Simulation summary

SiO2 (I41/amd) | GGA-PBE | wavenumber of the lowest-lying optical phonon at the Brillouin zone centre (negative if imaginary) 332.6 cm-1 | mean clamped-ion dielectric constant 3.256 [experimental value: SiO2 (amorphous): electronic permittivity = 2.15 (high-frequency dielectric constant)]
Ba2ZrTiO6 (Fm-3m) | BLYP | wavenumber of the lowest-lying optical phonon at the Brillouin zone centre (negative if imaginary) -67.01 cm-1
2H-AlP | GFN1-xTB (tight binding) | wavenumber of the lowest-lying optical phonon at the Brillouin zone centre (negative if imaginary) 94.17 cm-1
ordered Zr0.25Ti0.75O2 (C222) | GGA-PBEsol | wavenumber of the lowest-lying optical phonon at the Brillouin zone centre (negative if imaginary) 81.25 cm-1 | mean clamped-ion dielectric constant 6.094 | static refractive index n(0) averaged over directions 2.469
Rb6InAlO6 (Cm) | SevenNet-l3i5 (machine-learned potential) | wavenumber of the lowest-lying optical phonon at the Brillouin zone centre (negative if imaginary) 27.50 cm-1
MnCoB2 (Pmn21) | SevenNet-l3i5 (machine-learned potential) | wavenumber of the lowest-lying optical phonon at the Brillouin zone centre (negative if imaginary) 173.4 cm-1
ordered In0.5Al1.5O3 (Cm) | GGA-PBE | wavenumber of the lowest-lying optical phonon at the Brillouin zone centre (negative if imaginary) 119.1 cm-1
wurtzite BAs | r²SCAN | wavenumber of the lowest-lying optical phonon at the Brillouin zone centre (negative if imaginary) 138.6 cm-1